Simulation summary

amorphous GeSe2, one Ne atom, at one cell's bottleneck, in a ring of 11 Ge and 11 Se atoms, centred 2.49 Å from the nearest atom of the undisturbed glass, closest contact Ne to Se 2.75 Å, at the transition state by r2SCAN+rVV10 (remark: a learned potential made the glass; the top is approximate, as no saddle converged) → highest harmonic frequency of the guest (host atoms fixed) 210 cm^-1, 2nd highest harmonic frequency of the guest (host atoms fixed) 90 cm^-1
amorphous phase of La₂Si₂O₇, one triplet O2 molecule, at rest in the deepest energy well of a single cell, centered 2.35 Å from the closest atom of the undisturbed matrix, with a closest O–O contact of 2.45 Å by r2SCAN+rVV10 (remark: a learned potential made the glass; the search can miss sites where the gas takes an electron or reacts) → highest harmonic frequency of the guest (host atoms fixed) 1600 cm^-1, 2nd highest harmonic frequency of the guest (host atoms fixed) 270 cm^-1, ω_harm of the guest (3rd highest mode, fixed host) 210 cm^-1, 4th highest harmonic frequency from the guest-only partial Hessian 190 cm^-1, 5th highest harmonic frequency from the guest-only partial Hessian 160 cm^-1, 6th highest harmonic frequency from the guest-only partial Hessian 130 cm^-1